1. o-phase Hf₀.₅Zr₀.₅O₂(100) on an amorphous SiO₂ layer, O atom (bonded to 2 Hf at 2.06 to 2.59 Å and 2 Zr at 2.07 to 2.15 Å; 2.8 Å from the defect's centre; 2.9 Å into the orthorhombic Hf0.5Zr0.5O2 from the interface) at an O vacancy (charge +1; spin moment 1 μB; 4.5 Å into the orthorhombic Hf0.5Zr0.5O2 from the interface) in a stack: PBEsol ΔSCF on HSE06 geometries (remark: atoms' shifts narrowly missed their lab check; one small model of the interface; the alloy is an ordered stand-in) initial-state part of the O 1s shift relative to the mean line inside the orthorhombic Hf₀.₅Zr₀.₅O₂ without the defect 0.29 eV, O 1s core-level shift due to final-state effects, taking as reference the mean line inside the defect-free orthorhombic Hf₀.₅Zr₀.₅O₂ film 0.02 eV
2. clean (010) surface of β-Ga₂O₃, surface O atom (bonded to Ga, and to Mo of the adsorbate; 1.0 Å above the adsorbate-free surface's top heavy atom) beside reacted MoF6 (split into F4Mo (on Ga and O) and 2 × F (on Ga)), adsorbate coverage of 0.73 per nm²: r²SCAN ΔSCF on r²SCAN+rVV10 geometries (remark: its lab check passed, but had no case like this; the surface is metastable, as it has a lower form; other products may be lower) initial-state part of BE(O 1s) − BE(substrate O 1s) 2.58 eV
3. amorphous ZrO2 on amorphous Al2O3, O atom (bonded to 3 Zr at 2.01 to 2.17 Å; 2.4 Å from the defect's centre; 1.5 Å into the amorphous ZrO2 from the interface) at an O vacancy (charge -1; spin moment 1 μB; 0.1 Å into the amorphous Al2O3 from the interface) in a stack: PBEsol ΔSCF on HSE06 geometries (remark: atoms' shifts narrowly missed their lab check; one small model of the interface) initial-state O 1s binding energy shift relative to the same atom in the defect-free structure 0.02 eV, contribution of final-state screening to the oxygen 1s XPS shift compared with the same atom without the defect 0.01 eV
4. bare, unpassivated (110) RuAl, O atom (bonded to C; O-C 1.15 Å; one of 2 alike) of intact adsorbed dicobalt hexacarbonyl tert-butylacetylene, adsorbate coverage of 1.00 per nm²: r²SCAN ΔSCF on r²SCAN+rVV10 geometries (remark: not checked against measurements; partly dissociated, with a bond stretched by over 18%; at best metastable, as a reacted form is lower) initial-state part of the O 1s shift (relative to O bonded to C in gaseous CCTBA, after adding the adsorbate-free surface's work function) -0.57 eV
5. amorphous Al₂O₃/amorphous InGaZnO₄ heterostructure, O atom (bonded to 1 H at 0.99 Å, 1 Ga at 1.91 Å and 1 Zn at 1.98 Å; bonded to the added H; 1.5 Å into the amorphous InGaZnO4 from the interface) at Fe on Ga's site with added H (charge +1; spin moment 5 μB; 1.6 Å into the amorphous InGaZnO4 from the interface) in a stack: PBEsol ΔSCF on HSE06 geometries (remark: atoms' shifts narrowly missed their lab check; one small model of the interface) initial-state O 1s binding energy shift relative to the same atom in the defect-free structure 1.64 eV, contribution of final-state screening to the oxygen 1s XPS shift compared with the same atom without the defect 0.58 eV
6. bare anatase-phase TiO₂ (101) substrate, O atom (bonded to Ru, and to Ti of the surface; one of 2 alike) of intact adsorbed RuO4, adsorbate coverage of 0.86 per nm²: r²SCAN ΔSCF on r²SCAN+rVV10 geometries (remark: not checked against measurements) initial-state component of the O 1s binding energy shift with respect to O bound to Ru in gaseous RuO₄ 0.78 eV
7. OH-terminated m-ZrO₂(-111) (4.5 bridging OH nm⁻²), O atom (bonded to C; accepting an H bond from O; one of 5 alike) of intact adsorbed dicobalt hexacarbonyl tert-butylacetylene, adsorbate coverage of 0.75 per nm²: r²SCAN ΔSCF on r²SCAN+rVV10 geometries (remark: not checked against measurements; at best metastable, as a reacted form is lower) initial-state part of the O 1s shift (relative to O bonded to C in gaseous CCTBA) 0.26 eV
8. m-HfO₂(001) on a-SiO₂, O atom (bonded to 1 Si at 1.59 Å and 1 Hf at 1.99 Å with an angle of 141°; 4.6 Å from the defect's centre; 1.3 Å into the amorphous SiO2 from the interface) at an O vacancy (charge -1; spin moment 1 μB; 0.6 Å into the amorphous SiO2 from the interface) in a stack: PBEsol ΔSCF on HSE06 geometries (remark: atoms' shifts narrowly missed their lab check; one small model of the interface; includes this model's interface dipole) frozen-orbital (initial-state) contribution to the O 1s BE shift relative to the mean line of the defect-free monoclinic HfO₂ interior -1.15 eV, final-state (screening) contribution to the O 1s binding-energy shift with respect to the mean peak position inside the monoclinic HfO₂ without the defect 0.82 eV
9. GeO2 on Ge(111), O atom (bonded to 2 Ge at 1.73 to 1.79 Å with an angle of 136°; 3.6 Å from the defect's centre; 0.5 Å into the amorphous GeO2 from the interface) at a Ge dangling bond (backed by three Ge) (charge 0; spin moment 1 μB; 1.0 Å into the Ge from the interface) in a stack: PBEsol ΔSCF on HSE06 geometries (remark: atoms' shifts narrowly missed their lab check; one small model of the interface) initial-state O 1s binding energy shift relative to the same atom in the defect-free structure 0.01 eV, contribution of final-state screening to the oxygen 1s XPS shift compared with the same atom without the defect -0.02 eV
10. bare Si0.5Ge0.5(100), with buckled dimers (p(2×2)), O atom (bonded to O, and to Ge of the surface) of intact adsorbed O3, coverage 0.82 per nm²: r²SCAN ΔSCF on r²SCAN+rVV10 geometries (remark: not checked against measurements; one random arrangement of the alloy; at best metastable, as a reacted form is lower) O 1s initial-state shift vs O bound to O in gaseous O₃ -1.44 eV
11. low-cristobalite SiO₂ (101) facet terminated by single silanols at 4.9/nm², O atom (in C3H9O5Si; bonded to 2 O) of the adsorbed product of the step O-SiMe(OMe)2* + O3 → O-Si(OMe)2(OOOMe)* (earlier: SiMe(OMe)3 binds at O-H and loses OMe as MeOH), adsorbate coverage of 0.61 per nm²: r²SCAN ΔSCF on r²SCAN+rVV10 geometries (remark: not checked against measurements; the product may have lower forms) initial-state part of the O 1s shift (relative to O bonded to 2 O in gaseous O3) -4.34 eV
12. nitrided SiO2 on the polar faces of 4H-SiC, O atom (bonded to 3 Si at 1.75 to 1.76 Å; 4.2 Å from the defect's centre; 3.1 Å into the amorphous SiO2 from the interface at the Si face (0001) of 4H-SiC) at an O vacancy (charge +1; spin moment 1 μB; 5.4 Å into the amorphous SiO2 from the interface at the C face (000-1) of 4H-SiC) in a stack: PBEsol ΔSCF on HSE06 geometries (remark: atoms' shifts narrowly missed their lab check; one small model of the interface; the carrier is trapped on other atoms nearby; not converged with the cell's size) initial-state O 1s binding energy shift relative to the same atom in the defect-free structure 2.60 eV